DFT results

GaN, Ru_Ga, charge -1, spin 2, about Cs symmetry, nucleus: Ga with 4 N at 1.91 to 1.96 Å, 3.22 Å from the atom with the most spin, mean of 4 alike by PBEsol on HSE06 geometries (remark: the ground state is unsure; the isotropic part lacks core polarization) → isotropic hyperfine parameter a(⁶⁹Ga) 18.1 MHz, anisotropic part (A∥ − a_iso)/2 of the ⁶⁹Ga hyperfine interaction 1.07 MHz
beta-Ga2O3, C_O-Ti_Ga complex, charge 0, spin 1/2, on the Ga site with 6 O at a mean 2.00 Å and the O site with 3 Ga at a mean 1.87 Å, about Cs symmetry, nucleus: Ga with 4 O at 1.83 to 1.87 Å, 3.32 Å from the atom with the most spin, mean of 2 alike by r²SCAN on HSE06 geometries (remark: this charge is never the stable one; the isotropic part lacks core polarization; in a test radical the isotropic part was over 25% off the all-electron value) → isotropic hyperfine parameter a(⁶⁹Ga) -8.05 MHz, anisotropic part (A∥ − a_iso)/2 of the ⁶⁹Ga hyperfine interaction 0.34 MHz